optB88-vdW on rev-vdW-DF2 geometries run on bare hexagonal La2O3(0001), ordered monolayer of the thiol C12H26S (R-SH → RS* + H*, R = dodecyl, H* on a surface anion), 2-molecule cell, 4.99 molecules/nm² (remark: not checked against measurements; includes a rearrangement of the surface) finished: energy of reaction per attached molecule starting from the unfunctionalised substrate and the gas (negative if downhill) = -1.95 eV
r2SCAN+rVV10 run on fivefold-coordinated site on ScF3(100), reaction Sc(CF3COO)3* → Sc vacancy + Sc(CF3COO)3(g) at a top Sc atom (originally bonded to 5 F), lateral cell area of 1.62 nm² (remark: not checked against measurements; a state may be metastable; includes a rearrangement of the surface; the vacancy's form may be peculiar to r2SCAN+rVV10) finished: desorption energy of the volatile etch product = 6.12 eV
r2SCAN with semicore states run on amorphous In-Zn oxide (In:Zn = 5:1), O atom (bonded to 2 In and 1 Zn at 1.90 to 2.22 Å), defect-free, quenched sample 6 (remark: such values missed their lab check; a learned potential made the glass) finished: C_Q(¹⁷O) = 4.56 MHz
r2SCAN run on Hf replacing Si near the interface of a SiO2 overlayer on Si3N4, 1.3 Å into the amorphous SiO2 from interface 2, at a site bonded to 1 N + 3 O, Fermi level at the VBM of amorphous Si3N4, against hcp Hf and Si (remark: one site in one model; not checked against measurements) finished: formation energy of the defect with charge q = 0 = -1.40 eV
r2SCAN+rVV10//rev-vdW-DF2 run on surface reaction MoO2Cl2* → MoO2Cl* + Cl* on silicon-terminated tetragonal MoSi2(112) precovered with 4.0 N(CH3)2/nm², simulation cell of 1.24 nm² in the surface plane (remark: the same calculation in rev-vdW-DF2 missed its lab check on clean surfaces' barriers; the saddle has no imaginary mode on a rigid slab; the surface itself rearranges) finished: E_TS(covered) − E_TS(clean), both relative to the gas phase = 0.26 eV
r2SCAN-D4//ωB97X-D3(BJ) run on RhCl2I···HI precursor complex on the gas-phase protolysis pathway to RhClI2 + HCl, triplet state (remark: not checked against measurements) finished: enthalpy change from the free reactants at 298 K = -49.9 kJ mol⁻¹
LAK on r2SCAN geometries run on amorphous 4:1:1 indium-gallium-zinc oxide, In atom (bonded to 6 O; 3.77 Å from the defect) at interstitial H (charge -1; as a hydroxyl; nearest metals In at 2.6 Å, In at 2.7 Å, In at 2.8 Å, Zn at 3.2 Å and In at 3.2 Å) (remark: such values missed their lab check, which had only other elements; a learned potential made the glass; it may ionize in a larger cell; metals trap two of the electrons, and in HSE06 such forms are almost never as stable as charge +1) finished: C_Q(¹¹⁵In) = -157 MHz
HSE06 run on interstitial oxygen near the interface between amorphous Al2O3 and the underlying amorphous InGaZnO4, interface 2, 6.0 Å deep in a-InGaZnO4, charge +2 bonded to 2 O, charge -2 bonded to 1 Ga + 3 In + 1 Zn (remark: one site in one model; this method missed its lab check) finished: isotropic HFCC (17O) of the atom with the largest spin population, charge state +1 = -54.8 MHz
HSE06 ΔSCF on r2SCAN geometries run on amorphous oxide of In and Zn in the atomic ratio 1:1, In atom (with a share of the trapped electrons; neighbours O at 2.14, 2.15 and 2.21 Å; nearest metal Zn at 2.75 Å; 3.14 Å from the defect) at interstitial H (charge -1; as a hydroxyl; nearest metals Zn at 2.5 Å, Zn at 2.7 Å, In at 2.8 Å, In at 2.8 Å and In at 3.0 Å) (remark: not checked against measurements; a learned potential made the glass; it may ionize in a larger cell; metals trap two of the electrons, and in HSE06 such forms are almost never as stable as charge +1; without the cell's charged background, about 0.2 eV higher per unit of positive charge) finished: In 3d BE shift vs. mean In BE of the defect-free film = -0.13 eV
LAK with a full core hole on r2SCAN geometries run on amorphous 1:4:1 indium-gallium-zinc oxide, O atom (neighbours Ga at 1.86 Å (which has 4 O), Ga at 1.96 Å (3 O), In at 2.14 Å (6 O); 2.28 Å from the defect) at an O vacancy (charge 0; the missing O was bonded to 3 Ga; nearest metals Ga at 1.2 Å, Ga at 1.7 Å, Ga at 3.0 Å, Zn at 3.1 Å and Ga at 3.5 Å), broadening = 1 eV, energy calibrated to expt. ZnO peak (remark: not checked against measurements; a learned potential made the glass) finished: O K-edge XANES peak height (absolute cross section, peak 1 of 3) = 1.31 Mb, O K-edge XAS peak cross-section (peak 2 of 3) = 0.72 Mb, photoabsorption cross-section σ at the 3rd of 3 O K-edge peaks = 0.45 Mb
rev-vdW-DF2 run on bare Ni(111) surface, ordered monolayer of the thiol C6H6S (R-SH → RS* + ½ H2, R = phenyl), 2-molecule cell, 3.85 molecules/nm² (remark: this kind of calculation missed its lab check; such changes were mostly too negative; a ring has leant over, and binds through its carbons) finished: work function change upon coating = -1.71 eV
HSE06 run on α-Al2O3 in R-3c, Zn on Al's site next to a vacancy of Al, charge -2, spin 1, about C1 symmetry, nucleus: O with 2 Al at 1.85 to 1.90 Å and 1 Zn at 2.12 Å, 3.25 Å from the atom with the most spin finished: oxygen-17 hyperfine interaction tensor eigenvalue closest to zero = 34.8 MHz, intermediate-magnitude principal value of the ¹⁷O hyperfine tensor = 36.0 MHz, oxygen-17 hyperfine interaction tensor eigenvalue farthest from zero = -144 MHz, A_iso^core(¹⁷O) = 50.5 MHz
r2SCAN with semicore states run on amorphous 2:3:1 indium-gallium-zinc oxide, O atom (bonded to 2 Ga at 1.83 to 1.89 Å), quenched sample no. 7, free of defects (remark: such values missed their lab check; a learned potential made the glass) finished: C_Q(¹⁷O) = -4.62 MHz
r2SCAN on r2SCAN+rVV10 geometries run on SiO2(101) (α-cristobalite, single SiOH: 4.9 nm⁻²), surface O atom (bonded to Si; accepting an H bond from F; 0.1 Å above the adsorbate-free surface's top heavy atom) beside reacted atomic F (turned into HF (with H from the slab, with no bond to the surface)), at a coverage of 0.61/nm² (remark: other products may be lower) finished: Bader atomic charge q(O) in the electronic ground state = -0.86 e, m_spin at the O site (ground state) = 0.70 Bohr magnetons
harmonic transition-state theory on rev-vdW-DF2 run on reaction Ni(cyclo[CCHCHCHCH])* → Ni* + cyclo[CCHCHCHCH]* on Ni/Si-terminated NiSi(010) (axes b < a < c) (remark: this method missed its lab check on barriers; the saddle has no imaginary mode on a rigid slab) finished: lg(k_fwd/s⁻¹) at 200 °C = 8.2, lg(k_fwd/s⁻¹) at 300 °C = 9.0, lg(k_fwd/s⁻¹) at 400 °C = 9.6, log10 of the reverse reaction rate per site in s⁻¹ at unit coverages and 300 °C = 7.6
ωB97M-V/SMD//B3LYP-D4 run on the second transition state in the aqueous oxidation of the Si-Si bond of SiH-Si at a corner of a ten-atom cage cut from silicon and capped with H, as on a (111) face (a cluster model of silicon) by peracetic acid with HF, 3 further explicit waters, etchant at 1 mol/L, its parts already together, multistep oxidation; at this point: Si-O forms, Si-Si breaks, O-O breaks and H transfer finished: Wiberg bond index (WBI) for the Si-Si bond to the departing group = 0.79, q_IAO(central Si) = 0.42 e, charge of the departing Si atom in the intrinsic atomic orbital basis = 0.21 e
PBEsol on r2SCAN geometries run on TaB2 in P6/mmm, Pd migration by the vacancy mechanism, on Ta's site, paired with a vacancy of Ta (remark: not checked against measurements; activation energies built on it missed their lab check) finished: migration energy in the (001) plane = 5.29 eV, upper limit on the migration energy for diffusion in all three dimensions = 8.09 eV, E_saddle,max (solute hops) − E_min (solute–vacancy pair) = 0.60 eV
HSE06 on r2SCAN geometries run on amorphous oxide of Ga and Zn in the atomic ratio 1:1, Ga atom (bonded to 5 O; 2.46 Å from the defect) at interstitial H (charge -1; as a hydroxyl; nearest metals Zn at 2.2 Å, Zn at 2.4 Å, Ga at 2.5 Å, Ga at 3.0 Å and Ga at 3.0 Å) (remark: such values missed their lab check; a learned potential made the glass; metals trap two of the electrons; includes a lasting rearrangement of the glass) finished: ⁷¹Ga QCC (C_Q) = 24.7 MHz
r2SCAN run on amorphous oxide of Ga and Zn in the atomic ratio 1:2, Ga atom (bonded to 4 O; 3.30 Å from the defect) at an O vacancy (charge 0; the missing O was bonded to 1 Ga and 3 Zn; nearest metals Zn at 1.7 Å, Zn at 1.8 Å, Zn at 1.9 Å, Ga at 3.0 Å and Zn at 3.2 Å) (remark: not checked against measurements; a learned potential made the glass; includes a lasting rearrangement of the glass; with the core hole its sign may differ) finished: Ga 1s binding energy shift in the initial-state approximation, relative to the Ga mean in the pristine film = -0.15 eV, Ga 1s BE shift (initial state only, same atom, defective minus pristine) = -0.18 eV
optB86b-vdW on r2SCAN geometries run on Ti2CN in I4_1/amd, La diffusing by the vacancy mechanism, ordered alloy, substitutional on the Ti site, paired with a Ti vacancy (remark: the same calculation in r2SCAN missed its lab check; diffusion in real samples may be far faster) finished: activation energy of diffusion with equilibrium vacancies, referenced to bulk Ti = 9.59 eV
r2SCAN+rVV10 run on one Br atom on free-standing monolayer 1H-MoS2 with one S vacancy in the upper face, at the transition state for passing through (remark: bonds of the sheet break open) finished: wavenumber of the guest's highest vibration in the harmonic approximation (sheet immobilised) = 309 cm⁻¹, harmonic frequency of the adsorbate's 2nd highest mode (frozen substrate) = 209 cm⁻¹, guest harmonic frequency ω (mode 3 in descending order, sheet held stationary) = 126 cm⁻¹
HSE06-D3//r2SCAN+rVV10 run on MeOH adsorbed on bare zinc-blende ZnS(110), coverage 0.82 per nm², intact (remark: the same calculation in r2SCAN+rVV10 missed its lab check) finished: E_slab+ads − E_slab − E_ads,free = -0.99 eV
transition-state theory with Eckart tunneling on ωB97M-V//ωB97X-D3(BJ) run on gas-phase insertion pathway from MoOCl3 + SiF2 to MoO(SiClF2)Cl2 (remark: this method missed its lab check on rates; in ωB97M-V at 300 °C it's limited by collisions, so only an upper bound; overstated, as the saddle lies below the reactants; may be far slower at low pressure) finished: log₁₀ of the second-order rate constant (cm³ molecule⁻¹ s⁻¹) in the infinite-pressure limit at 100 °C = -9.5, log₁₀ of the second-order rate constant (cm³ molecule⁻¹ s⁻¹) in the infinite-pressure limit at 200 °C = -9.5, log₁₀ of the second-order rate constant (cm³ molecule⁻¹ s⁻¹) in the infinite-pressure limit at 300 °C = -9.4, log₁₀ of the second-order rate constant (cm³ molecule⁻¹ s⁻¹) in the infinite-pressure limit at 400 °C = -9.4
r2SCAN+rVV10 run on threefold-coordinated Si atom bonded to two Si and one O, close to the HfSiO4/Si(001) interface, 0.6 Å into the Si from interface 2, the lower (001) face of Si against HfSiO4, total charge 0, reaction: Si-H + HF → Si-F + H2 (remark: one path at one site in one model; an end point may not be fully relaxed; not checked against measurements) finished: reaction energy, ΔE = -0.78 eV